According to HISS, a (10-10)-oriented GdPdTl surface (#189) (13.3 Å film) has a magnetization M of 2.5 μB per atom.

According to r2SCAN+D3(BJ), an ultrathin sheet of ordered HfS1.5Se0.5 (#6) (2 layers) (remark: doubtful: two programs disagree under rVV10) has a hole effective mass mh* harmonically averaged over directions of 0.242 m_0.

According to DFT-r2SCAN, a (11-20)-oriented SrAg2Zn surface (#166) (9.1 Å film) has an average nearest-neighbor distance of 2.802 Å, a vertical distance between the film's topmost and bottommost nuclei of 6.773 Å and a minimum distance between any two atoms of 2.654 Å.

At the vdW-DF-cx level, a (100)-oriented Pd2AsTe surface (#14) (8.1 Å film) (remark: doubtful: it includes the strain energy of another functional's geometry) shows a surface energy σ of 0.5 J/m^2.

According to DFT-PBEsol, a (100)-oriented CaIrFeGe2 surface (#119) (8.1 Å film) has a surface energy σ of 1.6 J/m^2.

At the DFT-r2SCAN level, a neutral Nb-on-Ru antisite in NbRuPt2 (P4/mmm) (32-atom cell) shows a density of states N(E) averaged over approximately EF ± 0.4 eV of 0.598 states/eV per atom.

According to optB86b-vdW, the (111) surface of ZrCd3 (Pm-3m) (15.0 Å film) has a density of states N(E) averaged over approximately EF ± 0.2 eV of 0.835 states/eV per atom.

At the DFT-HSE06 level, K2Li4SbAs (Pmm2) shows an electron effective mass m* of 0.26 m_0.

According to DFT-PBEsol, BaSr2AlO (#123) has a volume per atom of 28 A^3/atom.

At the DFT-r2SCAN level, Ni substituting for Co in L12 TaCo3 (Pm-3m) (1 in 24) shows a density of states N(E) averaged over approximately EF ± 0.4 eV of 0.921 states/eV per atom.

According to MACE-MPA-0 (machine-learned potential), a lanthanum-on-potassium substitution (La_K) in KAg2 (#194) (1 in 12) has a ΔE_sub of -0.4 eV.

According to MACE-MPA-0 (machine-learned potential), Ba3Mn3Zn3Se8S (#8) (far pair) (remark: not the ground state) has a pair interaction energy E_int (negative values indicate attraction) of -0.096 eV.